Calculated properties

Calculations on Co3Pd2Fe4Ni3 (P321, trigonal) with WC (remark: doubtful: it includes the strain energy of another functional's geometry) yield an energy of mixing ΔE_mix (reference states: NiFe2Co and NiPd2Co, both in space group P-6m2) of -17.79 meV per atom.